- magnesium aluminate spinel [Fd3̄m, #227], Ni_Mg center, 1/8 substitution: DFT (PBEsol) (remark: doubtful: the run may have ended in a false, metastable or unconverged electronic or spin state) substitution energy 5.21 eV